Calculated properties

r2SCAN gives LuZrOs2 [Fm-3m] a calculated band gap of 0.00 eV.
DD-r2SCANH with spin-orbit coupling gives chalcopyrite cadmium silicon arsenide a calculated band gap of 1.73 eV. In experiments on it, the band gap is 1.6 eV.
r2SCAN+rVV10 predicts that Cs3LuAs2 [Ibam] has a calculated band gap of 0.95 eV.
r2SCAN+rVV10 predicts that K6CuAsO2 [Cmmm] has a calculated band gap of 1.25 eV.